Simulation summary

r2SCAN meta-GGA run on DyB2C2 (P4/mbm) finished: formation energy = -0.55 eV/atom
r2SCAN meta-GGA run on In2 Ni1 Rh4 Zn1 (#123) finished: formation energy = -0.35 eV/atom
r2SCAN meta-GGA run on Ga1 In1 (#47) finished: formation energy = 0.10 eV/atom
r2SCAN+rVV10 run on Cs6H3ClF2 (C2/m) finished: formation energy = -1.48 eV/atom
r2SCAN meta-GGA run on Co1 Ir4 Rh1 (#59) finished: formation energy = 0.01 eV/atom
r2SCAN+U run on Cr1 F6 Ra2 (#64) finished: formation energy = -3.65 eV/atom
r2SCAN meta-GGA run on PdSi3P2 (P1) finished: formation energy = -0.28 eV/atom
r2SCAN+rVV10 run on Sn2 Te3 Tl1 (#71) finished: formation energy = -0.28 eV/atom
r2SCAN meta-GGA run on Ca2 In1 Zn3 (#8) finished: formation energy = -0.39 eV/atom
r2SCAN meta-GGA run on Au2 La6 Ru1 (#14) finished: formation energy = -0.51 eV/atom
r2SCAN meta-GGA run on Ga1 Mg1 Si1 (#62) finished: formation energy = 0.01 eV/atom
r2SCAN meta-GGA run on Ga1 Pd2 Pt1 (#123) finished: formation energy = -0.45 eV/atom
r2SCAN+U run on Br6 Cs3 Np1 (#14) finished: formation energy = -2.04 eV/atom
r2SCAN+rVV10 run on C9H7N3O (#15) finished: formation energy = -0.05 eV/atom
r2SCAN meta-GGA run on Ca2 Ga3 Pd4 (#64) finished: formation energy = -0.80 eV/atom
r2SCAN meta-GGA run on NiRh2Ga3 (P4/mmm) finished: formation energy = -0.59 eV/atom